Q: What does DFT-r2SCAN give for NaLi5Te2F2 in I4/mmm?
A: The energy of mixing from Na3TeF and Li3TeF in the Pm-3m structure is 23.17 meV/atom.